Calculated properties

monoclinic ordered Zr$_{0.5}$Hf$_{0.5}$Si [Pm, #6] by PBEsol -> average Hf-site bond length (7 nearest neighbors) 2.745 Å